Calculated properties

Within PBEsol+DMFT, orthorhombic CoNi$_5$Cu$_{10}$ (Cmmm, #65) is found to have a computed energy gap of 0.0 eV. Within r2SCAN meta-GGA, Pt2AuTe3 (#164) is found to have a formation energy per atom of -0.3 eV atom⁻¹. Within optB86b-vdW, a (010)-oriented alpha-lithium azide surface (film 6.6 angstroms in thickness) is found to have a computed smallest valence-to-conduction band gap at the same k-point of 4.307 eV. Within r2SCAN meta-GGA, a (110)-oriented cubic LaOH surface (F$\bar{4}$3m, #216) (film 11.9 angstroms in thickness) is found to have a surface energy of 0.8 J/m2. Within r2SCAN meta-GGA, ScZrP2 (R-3m) is found to have a D(E) averaged from about 0.4 eV below to about 0.4 eV above E$_F$ of 0.340 states/eV per atom. Within DFT-LDA, a (100)-oriented tetragonal BaAg$_2$GaGe surface (P4/nmm, #129) (film 4.5 angstroms in thickness) is found to have a surface energy of 1.0 J/m2. Within DFT (PBEsol), S substituting for O (4-fold site) in TiTa3O6 (R-3) (1 in 24) is found to have a substitutional energy of 3.3 eV. Within rev-vdW-DF2, trigonal VWTaC$_3$ (P3m1, #156) is found to have a D(E) averaged from about 0.2 eV below to about 0.2 eV above E$_F$ of 0.500 states/eV per atom.